Simulation summary

We ran RPBE on L12 Ni₃Mn(111) (4.1 Å thin film) and found that its work function φ is 4.54 eV. When a sheet of Mo2S3Te is calculated with r2SCAN meta-GGA, the average distance from each atom to its closest neighbor is 2.452 angstrom, the geometric thickness (center to center of the outermost atoms) is 3.991 angstrom, the length of lattice vector a is 3.274 angstrom, the lattice constant b is 11.25 angstrom and the average distance d_avg from Te to the 3 nearest atoms is 2.724 angstrom. We ran DFT (PBE) on a neutral Ba vacancy (site 2 of 2) in Ba3CaRu2O9 (space group P-3m1) (30-atom cell) (remark: doubtful) and found that its density of electronic states g(E) within roughly 0.4 eV on either side of the Fermi level is 0.523 states/eV per atom. We ran SevenNet-0 (machine-learned potential) on ordered CoGe₀.₅Si₀.₅(100) (space group P2₁, no. 4) (4.5 Å thin film) and found that its E_surf is 1.05 J/m2. Measurements on ZnF2 (P42/mnm) find a band gap of 7.0 eV. When rutile ZnF2 (space group P42/mnm) is calculated with HSE06@PBE, the calculated electronic band gap is 6.06 eV. We ran DFT-LDA on Ti₅WC₆(100) (space group C2/m, no. 12) (19.2 Å thin film) and found that its calculated electronic band gap is 0.00 eV. When SbTiO₃(112̄0) (space group R3m, no. 160) (5.6 Å thin film) is calculated with r2SCAN meta-GGA, the E_surf is 0.14 J/m2. We ran r2SCAN meta-GGA on Ge substituting for Al in AlB2P3 (space group Cmc21) (1 in 12) (remark: doubtful: it includes the strain energy of another functional's geometry) and found that its substitution energy is 1.90 eV. When In₂CO(112̄0) (space group P3m1, no. 156) (7.4 Å thin film) is calculated with PW91, the IP is 4.97 eV. We ran DFT (PBE) on the (010) surface of AuCuSn2 (space group Imm2) (16.0 Å film) and found that its E_surf is 0.90 J/m2. We ran PW91 on a neutral indium monovacancy in Heusler InAg₂Li (space group Fm3̄m, no. 225) (supercell size: 32 atoms) and found that its density of electronic states g(E) within roughly 0.4 eV on either side of the Fermi level is 0.298 states/eV per atom. When a (110)-oriented film of WO₂ (tungsten dioxide) (approx. thickness 10 Å, S instead of the outermost O) is calculated with DFT-LDA, the work function φ is 5.01 eV. When ordered Sn₀.₅Ge₀.₅S₀.₅Te₀.₅ (space group Cm, no. 8) is calculated with r2SCAN meta-GGA, the electron band mass is 0.21 m₀. We ran DFT (PBEsol) on VScSr₂O₆ (space group I4/m, no. 87) and found that its B_0 is 167 GPa. When Sn₃GeAsS₂Cl (space group Pm, no. 6) is calculated with rev-vdW-DF2, the average distance d_avg from Sn to the 3 nearest atoms is 2.725 angstrom and the average distance d_avg from Ge to the 3 nearest atoms is 2.517 angstrom. When a substitutional antimony impurity at the selenium site in VSe₂ (vanadium diselenide) (space group P3̄m1, no. 164) (+1.5% biaxial strain in the (0001) plane, 1/16 doping) is calculated with r2SCAN meta-GGA (remark: doubtful), the net spin magnetisation per cell is 0.015 μ_B. When a substitutional antimony impurity at the sulfur site (site 2 of 2) in PtSnS₂Se₂ (space group P3m1, no. 156) (1 of 8 replaced) is calculated with PBE+D3(BJ), the substitution energy is 1.57 eV. When PdNiGe2 (space group Pmn21) is calculated with DFT (PBE) (remark: doubtful: it includes the strain energy of another functional's geometry), the E_f is -0.27 eV per atom. When the (110) surface of ScHfCu2 (space group P4/mmm) (11.3 Å film) is calculated with PET-OMat-S (machine-learned potential), the E_surf is 1.38 J/m2. We ran PW91 on a (010)-oriented film of Au₂K₂GeSe₄ (thickness t ≈ 10 Å (ordered-cell indices)) and found that its calculated electronic band gap is 1.43 eV. When ordered Ge₀.₅Sn₀.₅S₀.₅Se₀.₅(112̄0) (space group R3m, no. 160) (4.0 Å thin film) is calculated with r2SCAN meta-GGA, the IP is 5.04 eV. When the (0001) surface of hcp Hf (space group P63/mmc) (7.6 Å film) is calculated with DFT (PBE), the average distance from each atom to its closest neighbor is 3.050 angstrom, the slab thickness d between the centres of the outermost atoms is 4.852 angstrom and the minimum atomic pair distance r_min is 3.050 angstrom. When a two-dimensional (2D) nanosheet of ordered HfSe₁.₅S₀.₅ is calculated with HSE03 (remark: doubtful: it includes the strain energy of another functional's geometry), the E_mix (reference: HfS₂ and HfSe₂ sheets of the same type) is 0.880 meV atom⁻¹. When CsAgO (space group I4/mmm) is calculated with DFT (PBEsol), the E_f is -0.79 eV per atom. We ran PET-MAD-S 1.6 (machine-learned potential) on the (101) surface of Ni2TlS2 (space group I4/mmm) (10.7 Å film) and found that its E_surf is 0.44 J/m2. We ran GLLB-SC on GaAl₂Li₃O₆(010) (space group C2/m, no. 12) (8.5 Å thin film) and found that its calculated E_g^dir is 6.988 eV. We ran DFT (PBE) on a two-dimensional (2D) nanosheet of BiSbSeTe₂ (space group R3m, no. 160) (2-layer) and found that its IP is 4.99 eV. We ran r2SCAN+D4 on a two-dimensional (2D) nanosheet of AlCl₃ (aluminium chloride) (space group C2/m, no. 12) (3-layer) and found that its IP is 8.17 eV. When ordered BiSbSe₀.₅Te₂.₅ (space group Cm, no. 8) is calculated with PBE+D3(BJ), the calculated energy gap between occupied and unoccupied states is 0.102 eV. We ran DFT (PBE) on In₂Te₂S (space group Cm, no. 8) and found that its average distance d_avg from Te to the 2 nearest atoms is 2.808 angstrom and its average distance d_avg from S to the 2 nearest atoms is 2.579 angstrom. When TlIn (space group R-3m) is calculated with DFT (PBE), the density of electronic states g(E) within roughly 0.2 eV on either side of the Fermi level is 0.496 states/eV per atom and the mean carrier speed at the Fermi energy is 11.45 10⁵ m/s. We ran DFT (PBEsol) on a substitutional antimony impurity at the sulfur site (site 2 of 6) in SnPb₃Mg₂S₆ (space group P3m1, no. 156) (1 of 18 replaced) (remark: doubtful: it includes the strain energy of another functional's geometry) and found that its substitution energy is 2.42 eV.